Simulation summary

compound & space group & case & functional & remark & result \\
\hline
Sn2Cu3Ag3 & Pmmm & - & PET-OMat-S (machine-learned potential) & without LO-TO splitting & highest optical phonon frequency at Γ 158 cm^-1 \\
MgCo6GaC2 & Fm-3m & spins alternating (111) planes & DFT-PBEsol & doubtful & net spin moment 0.00 Bohr magnetons per atom \\
AlSc5ZrAs2 & Amm2 & - & DFT-PBEsol & - & D(E) averaged from about 0.2 eV below to about 0.2 eV above EF 1.298 states/eV per atom \\
Nb2Hf2CN & P3m1 & - & DFT-r2SCAN & - & D(E) averaged from about 0.2 eV below to about 0.2 eV above EF 0.581 states/eV per atom \\